Task: estimate the r2SCAN meta-GGA result for Nb2NiRuSn2 (I-42d) (at a temperature of 300 K).
Answer: lattice thermal conductivity along the a axis 13 W m⁻¹ K⁻¹, lattice thermal conductivity along the b axis 13 W m⁻¹ K⁻¹ and lattice thermal conductivity along the c axis 12 W m⁻¹ K⁻¹

Task: estimate the r2SCAN meta-GGA result for AgRhGeS4 (Imma) (at a temperature of 600 K).
Answer: lattice thermal conductivity along the a axis 2.4 W m⁻¹ K⁻¹, lattice thermal conductivity along the b axis 2.6 W m⁻¹ K⁻¹ and lattice thermal conductivity along the c axis 2.4 W m⁻¹ K⁻¹

Q: What does r2SCAN+rVV10 give for Nb3SBr7 (P3m1) (at a temperature of 600 K)?
A: The lattice thermal conductivity is 2.0 W m⁻¹ K⁻¹, the isotopically pure κph is 2.1 W m⁻¹ K⁻¹, the lattice thermal conductivity at a grain size of 100 nm is 1.5 W m⁻¹ K⁻¹, the lattice component of thermal diffusivity is 1.3 mm²/s, the constant-volume heat capacity is 1.62 MJ/(m³ K) and the heat-capacity-weighted anharmonic phonon linewidth as a percentage of frequency is 1.9.

Task: estimate the r2SCAN+U result for Tl2Mn2O7 (Fd-3m) (at a temperature of 600 K).
Answer: lattice thermal conductivity 2.0 W m⁻¹ K⁻¹, isotopically pure κph 2.0 W m⁻¹ K⁻¹, lattice thermal conductivity at a grain size of 100 nm 1.8 W m⁻¹ K⁻¹, lattice component of thermal diffusivity 0.57 mm²/s, constant-volume heat capacity 3.47 MJ/(m³ K) and heat-capacity-weighted anharmonic phonon linewidth as a percentage of frequency 7.0

Q: What does r2SCAN+rVV10 give for ordered MoTe0.5Se0.5S (P3m1) (at a temperature of 600 K) (remark: metallic, and in good metals electrons carry most of the heat; the lattice part leaves out scattering by electrons, so may be too high)?
A: The lattice thermal conductivity is 17 W m⁻¹ K⁻¹, the isotopically pure κph is 18 W m⁻¹ K⁻¹, the lattice thermal conductivity at a grain size of 100 nm is 11 W m⁻¹ K⁻¹, the lattice component of thermal diffusivity is 8.7 mm²/s, the constant-volume heat capacity is 1.97 MJ/(m³ K) and the heat-capacity-weighted anharmonic phonon linewidth as a percentage of frequency is 0.69.

Task: estimate the r2SCAN meta-GGA result for SrGaAlS4 (P4/nbm) (at a temperature of 600 K).
Answer: lattice thermal conductivity 1.9 W m⁻¹ K⁻¹, isotopically pure κph 1.9 W m⁻¹ K⁻¹, lattice thermal conductivity at a grain size of 100 nm 1.6 W m⁻¹ K⁻¹, lattice component of thermal diffusivity 1.1 mm²/s, constant-volume heat capacity 1.68 MJ/(m³ K) and heat-capacity-weighted anharmonic phonon linewidth as a percentage of frequency 3.8

Task: estimate the r2SCAN meta-GGA result for ZnScAlO4 (Imma) (at a temperature of 600 K).
Answer: lattice thermal conductivity 7.0 W m⁻¹ K⁻¹, isotopically pure κph 7.0 W m⁻¹ K⁻¹, lattice thermal conductivity at a grain size of 100 nm 4.9 W m⁻¹ K⁻¹, lattice component of thermal diffusivity 2.0 mm²/s, constant-volume heat capacity 3.57 MJ/(m³ K) and heat-capacity-weighted anharmonic phonon linewidth as a percentage of frequency 3.9

Q: What does r2SCAN meta-GGA give for Ba3WO6 (R-3) (at a temperature of 300 K)?
A: The lattice thermal conductivity is 2.7 W m⁻¹ K⁻¹, the isotopically pure κph is 2.7 W m⁻¹ K⁻¹, the lattice thermal conductivity at a grain size of 100 nm is 1.9 W m⁻¹ K⁻¹, the lattice component of thermal diffusivity is 1.5 mm²/s, the constant-volume heat capacity is 1.87 MJ/(m³ K) and the heat-capacity-weighted anharmonic phonon linewidth as a percentage of frequency is 3.1.

Task: estimate the r2SCAN+U result for YFeW2O8 (P-1) (at a temperature of 300 K).
Answer: lattice thermal conductivity along the a axis 3.5 W m⁻¹ K⁻¹, lattice thermal conductivity along the b axis 2.2 W m⁻¹ K⁻¹ and lattice thermal conductivity along the c axis 2.4 W m⁻¹ K⁻¹

Task: estimate the r2SCAN meta-GGA result for BaIn(BO3)F2 (P63/m) (at a temperature of 300 K).
Answer: lattice thermal conductivity 1.3 W m⁻¹ K⁻¹, isotopically pure κph 1.4 W m⁻¹ K⁻¹, lattice thermal conductivity at a grain size of 100 nm 1.2 W m⁻¹ K⁻¹, lattice component of thermal diffusivity 0.58 mm²/s, constant-volume heat capacity 2.32 MJ/(m³ K) and heat-capacity-weighted anharmonic phonon linewidth as a percentage of frequency 5.7

Task: estimate the r2SCAN+rVV10 result for VTe (P4/nmm) (at 600 K).
Answer: lattice thermal conductivity 4.2 W m⁻¹ K⁻¹, isotopically pure κph 4.3 W m⁻¹ K⁻¹, lattice thermal conductivity at a grain size of 100 nm 3.2 W m⁻¹ K⁻¹, lattice component of thermal diffusivity 2.6 mm²/s, constant-volume heat capacity 1.60 MJ/(m³ K) and heat-capacity-weighted anharmonic phonon linewidth as a percentage of frequency 1.7

Q: What does r2SCAN meta-GGA give for RuPS (P21/c) (at a temperature of 300 K)?
A: The lattice thermal conductivity along the a axis is 38 W m⁻¹ K⁻¹, the lattice thermal conductivity along the b axis is 36 W m⁻¹ K⁻¹ and the lattice thermal conductivity along the c axis is 41 W m⁻¹ K⁻¹.

Q: What does r2SCAN+rVV10 give for AlSe (P-6m2) (at a temperature of 300 K)?
A: The lattice thermal conductivity is 24 W m⁻¹ K⁻¹, the isotopically pure κph is 28 W m⁻¹ K⁻¹, the lattice thermal conductivity at a grain size of 100 nm is 11 W m⁻¹ K⁻¹, the lattice component of thermal diffusivity is 16 mm²/s, the constant-volume heat capacity is 1.48 MJ/(m³ K) and the heat-capacity-weighted anharmonic phonon linewidth as a percentage of frequency is 0.61.

Q: What does r2SCAN meta-GGA give for Ca2MoN3 (P-1) (at a temperature of 300 K)?
A: The lattice thermal conductivity along the a axis is 3.0 W m⁻¹ K⁻¹, the lattice thermal conductivity along the b axis is 4.0 W m⁻¹ K⁻¹ and the lattice thermal conductivity along the c axis is 3.5 W m⁻¹ K⁻¹.

Q: What does r2SCAN+U give for γ-NaFeO2 (at a temperature of 300 K)?
A: The lattice thermal conductivity is 3.9 W m⁻¹ K⁻¹, the isotopically pure κph is 3.9 W m⁻¹ K⁻¹, the lattice thermal conductivity at a grain size of 100 nm is 2.8 W m⁻¹ K⁻¹, the lattice component of thermal diffusivity is 1.6 mm²/s, the constant-volume heat capacity is 2.38 MJ/(m³ K) and the heat-capacity-weighted anharmonic phonon linewidth as a percentage of frequency is 3.5.

Q: What does r2SCAN meta-GGA give for MnScGaS4 (Pnma) (at 600 K)?
A: The lattice thermal conductivity along the a axis is 1.3 W m⁻¹ K⁻¹, the lattice thermal conductivity along the b axis is 1.8 W m⁻¹ K⁻¹ and the lattice thermal conductivity along the c axis is 1.9 W m⁻¹ K⁻¹.